DFT results

[r2SCAN with HSE06 band edges] zirconium diboride/aluminum nitride (0001) Schottky contact (remark: this method failed its lab check): n-SBH = 3.50 eV, p-SBH = 2.11 eV
[r2SCAN+rVV10 with HSE06 band edges] molybdenum disilicide (001) [I4/mmm]/strontium carbonate (101) [Pnma] Schottky contact (remark: this method failed a lab check: a barrier's change between two metals on one substrate): n-SBH = 2.70 eV, p-SBH = 3.70 eV
[r2SCAN with HSE06 band edges] Lu5Si3 on Si(111), with segregated Zr (remark: this method failed its lab check): n-SBH = 0.28 eV, p-SBH = 0.84 eV
[r2SCAN+rVV10 with HSE06 band edges] lead (001) bonded to rutile-structured germanium dioxide (101): n-SBH = 0.63 eV
[r2SCAN with HSE06 band edges] zirconium disilicide/silicon (100) Schottky contact, with segregated Au (remark: this method failed its lab check): n-SBH = 0.36 eV, p-SBH = 0.75 eV
[r2SCAN with HSE06 band edges] vanadium nitride/3C-SiC (100) Schottky contact (remark: this method failed its lab check): n-SBH = 0.48 eV, p-SBH = 1.74 eV
[r2SCAN with HSE06 band edges] Ru₂Si/silicon (100) Schottky contact, with segregated W (remark: this method failed its lab check): n-SBH = 0.72 eV, p-SBH = 0.40 eV
[r2SCAN with HSE06 band edges] ruthenium dioxide/InAlP₂ (001) Schottky contact (remark: this method failed a lab check: a barrier's change between two contacts on one III–V crystal; this method failed a lab check: a barrier's change between two nitrides or other such compounds on Si or Ge): n-SBH = 1.41 eV, p-SBH = 0.82 eV
[r2SCAN with hybrid band edges] amorphous Hf0.7Lu0.3O1.85 on Si (remark: a learned potential made the glass; this method failed its lab check): conduction-edge offset (barrier for electrons) = 1.491 eV, valence-edge offset (barrier for holes) = 3.492 eV
[r2SCAN+rVV10 with HSE06 band edges] iron rhodium (100) [Pm-3m]/Rb₂P₃ (111) [Fmmm] Schottky contact (remark: this method failed a lab check: a barrier's change between two metals on one substrate): n-SBH = 0.49 eV, p-SBH = 0.87 eV
[r2SCAN+rVV10 with HSE06 band edges] tin (100) bonded to lithium tantalate (10−10): n-SBH = 1.04 eV
[r2SCAN+rVV10 with HSE06 band edges] tantalum carbide (100) [Fm-3m]/calcium cyanamide (01-12) [R-3m] Schottky contact (remark: this method failed a lab check: a barrier's change between two metals on one substrate): n-SBH = 2.21 eV, p-SBH = 2.65 eV